DFT results

Within DFT (r2SCAN), a neutral barium vacancy in tetragonal BaAg$_{2}$Sn$_{2}$ intermetallic [I4/mmm] is found to have a total magnetic moment change ΔM upon vacancy formation of 0.00 μB.
Within DFT (r2SCAN), a neutral carbon vacancy in cubic niobium carbide Nb$_{2}$C [Fd-3m] is found to have a total magnetic moment change ΔM upon vacancy formation of 0.00 μB.
Within DFT (r2SCAN), a neutral nitrogen vacancy in rhombohedral yttrium hafnium nitride Y$_{3}$Hf$_{5}$N$_{8}$ [R-3m] is found to have a total magnetic moment change ΔM upon vacancy formation of 0.00 μB.
Within r2SCAN+rVV10, a neutral antimony vacancy in trigonal MgSb$_{4}$Se$_{7}$ [P-3m1] is found to have a total magnetic moment change ΔM upon vacancy formation of 0.00 μB.
A neutral tellurium vacancy in monoclinic SbAs$_{3}$Te$_{6}$ [Cm] was studied in r2SCAN+rVV10, where its total magnetic moment change ΔM upon vacancy formation equals 0.00 μB.
Within DFT (r2SCAN), a neutral N vacancy in Y4N2Se2S [C2/m] is found to have a total magnetic moment change ΔM upon vacancy formation of 0.00 μB.
Within DFT (r2SCAN), a neutral Nb vacancy in CrNbI6 [R3] is found to have a total magnetic moment change ΔM upon vacancy formation of -5 μB.
Within DFT (r2SCAN), a neutral Se vacancy in KPrSiSe4 [P21] (remark: 4f moments left out) is found to have a total magnetic moment change ΔM upon vacancy formation of 0.00 μB.
Within DFT (r2SCAN), a neutral silicon vacancy in scheelite-type ZrSiO$_{4}$ is found to have a total magnetic moment change ΔM upon vacancy formation of 0.00 μB.
A neutral nitrogen vacancy in hexagonal calcium indium nitride Ca$_{3}$InN$_{3}$ [P6$_{3}$/m] was studied in DFT (r2SCAN) (remark: unsure), where its total magnetic moment change ΔM upon vacancy formation equals 0.00 μB.
A neutral oxygen vacancy in monoclinic MgNiSi$_{2}$O$_{6}$ [C2/c] was studied in r2SCAN+U, where its total magnetic moment change ΔM upon vacancy formation equals 0.00 μB.
Within DFT (r2SCAN), a neutral O vacancy in Ca2Al2O5 [Ima2] is found to have a total magnetic moment change ΔM upon vacancy formation of 0.00 μB.